First-principles data

crystal  space group  case  functional  bond length P-P (at the defect, 64-site cell, one k-point) [Å]
zincblende gallium monophosphide  F-43m, no. 216  P interstitial (P_{i}), q = 0, point group Cs  RPBE at r²SCAN's lattice  2.145